DFT results

At the r2SCAN level, K$_2$Au$_3$S$_2$I in R$\bar{3}$m shows a bulk modulus B$_0$ of 13 GPa.
At the r2SCAN level, lithium vanadium disulfide in P31m shows a bulk modulus B$_0$ of 68 GPa.
At the r2SCAN level, ZnIn3Pb3 in P4/nmm shows a bulk modulus B$_0$ of 38 GPa.
According to r2SCAN, Li$_4$Ag$_3$Se in Cmcm has a bulk modulus B$_0$ of 46 GPa.
At the r2SCAN level, CaFeN in P4$_2$/mmc shows a bulk modulus B$_0$ of 98 GPa.
According to r²SCAN+rVV10, LiGaSb$_4$ in F222 has a bulk modulus B$_0$ of 28 GPa.
At the r2SCAN level, MnNiAl2 in P4/mmm shows a bulk modulus B$_0$ of 117 GPa.
At the r2SCAN level, DyNi2B2C in I4/mmm shows a bulk modulus B$_0$ of 197 GPa. When it is measured, the bulk modulus is 200 GPa.
According to r2SCAN, MgV$_2$N$_3$ in P6$_3$/mcm has a bulk modulus B$_0$ of 265 GPa.
According to r2SCAN, LiCu$_2$O$_3$ in Cc has a bulk modulus B$_0$ of 92 GPa.
At the r2SCAN level, Cd$_2$Ga$_4$SiP$_4$S$_4$ in P$\bar{4}$ shows a bulk modulus B$_0$ of 64 GPa.
According to r2SCAN, scheelite-type rubidium pertechnetate has a bulk modulus B$_0$ of 22 GPa.
At the r²SCAN+rVV10 level, AlSeBr in P3m1 shows a bulk modulus B$_0$ of 26 GPa.
At the r2SCAN level, TaNiGe in Pnma shows a bulk modulus B$_0$ of 218 GPa.
At the r2SCAN level, Ra$_2$HgSn in Amm2 shows a bulk modulus B$_0$ of 24 GPa.
According to r2SCAN, Lu$_5$Y$_5$Ni$_4$Pt$_4$Au$_2$Sn$_2$Bi$_4$Sb$_4$ in I$\bar{4}$ has a bulk modulus B$_0$ of 96 GPa.
At the r²SCAN+U level, Pb4Fe2Cr3Sb3O16 in Cm shows a bulk modulus B$_0$ of 61 GPa.
At the r2SCAN level, cuprite (copper(I) oxide) shows a bulk modulus B$_0$ of 127 GPa. In the lab, it shows a bulk modulus of 110 GPa (cuprite, 300 K, adiabatic).
At the r2SCAN level, Bi$_2$Ge$_2$O$_7$ in P2$_1$/c shows a bulk modulus B$_0$ of 39 GPa.
According to r²SCAN+U, BaCu$_{14}$O$_8$ in Pban has a bulk modulus B$_0$ of 69 GPa.
At the r²SCAN+rVV10 level, Ag$_2$HgZn$_2$ in P4/mbm shows a bulk modulus B$_0$ of 95 GPa.
According to r²SCAN+U, HfMo$_2$O$_5$ in Cmcm has a bulk modulus B$_0$ of 162 GPa.
According to r2SCAN, Nb$_4$Mo$_2$C$_5$ in C2/m has a bulk modulus B$_0$ of 244 GPa.
According to r2SCAN, ordered Mg$_{0.5}$Zn$_{0.5}$O in P$\bar{4}$m2 has a bulk modulus B$_0$ of 137 GPa.
At the r2SCAN level, Sc$_8$O in P$\bar{3}$m1 shows a bulk modulus B$_0$ of 68 GPa.
At the r2SCAN level, BiCdTeI3 in P3m1 shows a bulk modulus B$_0$ of 12 GPa.
At the r²SCAN+U level, Cs$_6$Ni$_5$O$_9$(O$_2$) in P$\bar{1}$ shows a bulk modulus B$_0$ of 24 GPa.
According to r2SCAN, nickelphosphide (trinickel phosphide) has a bulk modulus B$_0$ of 221 GPa. In the lab, Ni3P (I-4) shows a bulk modulus of 195 GPa (schreibersite, 298 K, isothermal, third-order Birch-Murnaghan fit, powder and single-crystal data, synchrotron XRD compression).
At the r2SCAN level, WO3 in I23 shows a bulk modulus B$_0$ of 43 GPa. Measurements on WO3 (P21/c) find a bulk modulus of 27 GPa.
According to r2SCAN, hafnium orthosilicate in I4$_1$/amd has a bulk modulus B$_0$ of 237 GPa.
At the r2SCAN level, Cu$_3$GeTaNb$_2$O$_{11}$ in C2/c shows a bulk modulus B$_0$ of 204 GPa.
According to r²SCAN+rVV10, BeSiS$_3$ in C222 has a bulk modulus B$_0$ of 68 GPa.